r²SCAN run on single Ir atom inserted into an amorphous SiN:H network with 20 at.% H, in the -1 charge state, mean over the most stable site of each cell (remark: this method missed its lab check; the glass is a bond-switching model) finished: NN distance around Ir = 1.58 angstrom
r²SCAN run on single interstitial Ir atom in a-HfSiO4, in the -1 charge state, mean over the most stable site of each cell (remark: this method missed its lab check; a learned potential made the glass) finished: NN distance around Ir = 2.02 angstrom